DFT results

germanium selenide (space group No. 194)
functional: OFR2
density of states N(E) averaged over approximately EF ± 0.2 eV: 0.207 states/eV per atom
average Fermi velocity: 4.604 10⁵ m/s